Calculated properties

## Zn2SiGeN4 [P21]
DFT (PBE) results
mean distance from Ge to its 4 nearest neighbours: 1.891 Å
mean distance from Si to its 4 nearest neighbours: 1.772 Å

## Si8GeC5Sn2 [Cm]
DFT (PBE) results
mean distance from Ge to its 4 nearest neighbours: 2.264 Å
mean distance from C to its 4 nearest neighbours: 2.036 Å

## MgGeO3 [Cm]
DFT (PBEsol) results
mean distance from Ge to its 4 nearest neighbours: 1.856 Å

## ordered HfGe0.5Si1.5N4 [Cm]
DFT (PBE) results
mean distance from Ge to its 4 nearest neighbours: 1.999 Å
mean distance from Hf to its 4 nearest neighbours: 2.101 Å

## SiGe2N4 [Imma]
DFT (PBE) results
mean distance from Ge to its 4 nearest neighbours: 1.943 Å

## GeBiSbTe4 [P2]
DFT (PBE) results
mean distance from Ge to its 4 nearest neighbours: 2.920 Å

## TiGeSi2O8 [C2]
r2SCAN meta-GGA results
mean distance from Ge to its 4 nearest neighbours: 1.735 Å
mean distance from Ti to its 4 nearest neighbours: 1.803 Å

## Sn4HfGe3N8 [Pm]
DFT-LDA results
mean distance from Ge to its 4 nearest neighbours: 1.864 Å
mean distance from Hf to its 4 nearest neighbours: 2.035 Å

## GeSiN2O [Cm]
DFT (PBEsol) results
mean distance from Ge to its 4 nearest neighbours: 1.813 Å

## SnSi5Ge6 [Pm]
DFT (PBEsol) results
mean distance from Ge to its 4 nearest neighbours: 2.441 Å

## Si4Ge2CSn [Pm]
DFT (PBEsol) results
mean distance from Ge to its 4 nearest neighbours: 2.397 Å
mean distance from C to its 4 nearest neighbours: 2.034 Å

## SnSi5GeC5 [Cm]
DFT (PBEsol) results
mean distance from Ge to its 4 nearest neighbours: 2.271 Å
mean distance from C to its 4 nearest neighbours: 1.982 Å

## ordered Si0.5Ge0.5O2 [C2221]
DFT (PBEsol) results
mean distance from Ge to its 4 nearest neighbours: 1.744 Å

## GeSi3C3Sn [Pm]
r2SCAN meta-GGA results
mean distance from Ge to its 4 nearest neighbours: 2.292 Å

## ZrGe2Si3N8 [Pm]
DFT (PBE) results
mean distance from Ge to its 4 nearest neighbours: 1.865 Å
mean distance from Zr to its 4 nearest neighbours: 2.012 Å

## TiGeN2O [Cc]
DFT (PBEsol) results
mean distance from Ge to its 4 nearest neighbours: 1.820 Å